Calculated properties

RPBE ΔSCF on r²SCAN+rVV10 geometries predicts that a surface Co atom (bonded to 7 Si, and to S of the adsorbate; 0.5 Å below the adsorbate-free surface's top heavy atom) beside reacted H2S (split into SH (on Co and Si) and H (on Co)) on pristine CoSi₂(111) terminated by a complete Si–Co–Si triple layer (at a coverage of 0.91/nm²) (remark: its lab check passed, but had no case like this; other products may be lower) has a Co 2p3/2 binding energy shift relative to the substrate peak of -0.18 eV.
PBEsol ΔSCF on r²SCAN+rVV10 geometries predicts that a surface Co atom (bonded to 9 Co, and to F of the adsorbate; level with the adsorbate-free surface's top heavy atom; one of 6 alike) beside reacted ClF3 (split into Cl (on Co) and 3 × F (on Co)) on pristine Co(0001) (at a coverage of 1.19/nm²) (remark: its lab check passed, but had no case like this; other products may be lower; about the mean of a spin-split line) has a Co 2p3/2 binding energy shift relative to the substrate peak of -0.17 eV.